Q: What does DFT-PBEsol give for HfMoN2 in P-6m2, No. 187?
A: The ΔEf is -1.07 eV atom⁻¹.

Q: What does MS2 give for Hg2SSe in Cm, No. 8 (remark: doubtful: it includes the strain energy of another functional's geometry)?
A: The ΔEf is -0.18 eV atom⁻¹.

Q: What does MACE-MPA-0 (machine-learned potential) give for HfCr3N4 in Cmmm, No. 65?
A: The ΔEf is -0.75 eV atom⁻¹.

Task: estimate the DFT-PBEsol result for Zn2Al3InSe8 in C2.
Answer: ΔEf -0.73 eV atom⁻¹

Q: What does DFT (LDA) give for 2H β-gallium monoselenide?
A: The ΔEf is -0.57 eV atom⁻¹.
Experimentally, GaSe (phase not stated) has a formation enthalpy of -35 kcal/mol (298 K, combustion calorimetry).

Task: estimate the DFT-PBE result for La2FeTiO6 in Fm-3m (remark: doubtful: it includes the strain energy of another functional's geometry).
Answer: ΔEf -2.78 eV atom⁻¹

Task: estimate the revPBE+D3(BJ) result for In5P3As2 in R3m, No. 160 (remark: doubtful: it includes the strain energy of another functional's geometry).
Answer: ΔEf -0.10 eV atom⁻¹

Task: estimate the RPBE result for Ta5VN3 in Cm, No. 8 (remark: doubtful: it includes the strain energy of another functional's geometry).
Answer: ΔEf -0.80 eV atom⁻¹

Q: What does DFT-PBEsol give for NbWVSi6 in Fmm2, No. 42?
A: The ΔEf is -0.51 eV atom⁻¹.

Q: What does DFT (LDA) give for wurtzite ZnSe in P63mc?
A: The ΔEf is -0.65 eV atom⁻¹.
In the lab, ZnSe (F-43m) shows a formation enthalpy of -164.54 kJ/mol (298 K).

Task: estimate the PET-OMAD-S (machine-learned potential) result for MgCdIn4Te8 in F-43m, No. 216.
Answer: ΔEf -0.31 eV atom⁻¹

Task: estimate the PET-OMat-S (machine-learned potential) result for YGaP2 in P3m1.
Answer: ΔEf -0.62 eV atom⁻¹

Q: What does DFT-PBEsol give for Al2NP in R3m, No. 160?
A: The ΔEf is -0.69 eV atom⁻¹.

Task: estimate the DFT-PBEsol result for SrSc2TiO6 in P4/mmm, No. 123.
Answer: ΔEf -2.63 eV atom⁻¹

Task: estimate the DFT-PBEsol result for Ta3Nb4VC4 in P3m1, No. 156.
Answer: ΔEf -0.57 eV atom⁻¹

Q: What does DFT-PBE give for Ba2ZnCoP3 in C2/m, No. 12?
A: The ΔEf is -0.69 eV atom⁻¹.

Q: What does PET-OMat-S (machine-learned potential) give for InBC in P-6m2, No. 187?
A: The ΔEf is 0.41 eV atom⁻¹.

Task: estimate the DFT-r2SCAN result for Sc3GaH12 in R-3m, No. 166.
Answer: ΔEf -0.11 eV atom⁻¹

Q: What does DFT-r2SCAN give for La2NiO4 in Fmmm, No. 69?
A: The ΔEf is -3.03 eV atom⁻¹.

Task: estimate the DFT-PBE result for Mg5Fe2Ge5 in Cmcm, No. 63.
Answer: ΔEf -0.13 eV atom⁻¹

Q: What does PBE+D3(BJ) give for PtSSe in P-1, No. 2 (P-1 configuration, 62% heteroatomic pairs)?
A: The ΔEf is -0.41 eV atom⁻¹.

Q: What does DFT-PBEsol give for ZrSn2N4 in Pm, No. 6?
A: The ΔEf is -0.33 eV atom⁻¹.

Task: estimate the DFT-r2SCAN result for Ca2TiSnO6 in P4/mmm, No. 123.
Answer: ΔEf -2.88 eV atom⁻¹

Q: What does PBE+U give for Cd4Mn7CoO16 in P-4m2, No. 115?
A: The ΔEf is -1.65 eV atom⁻¹.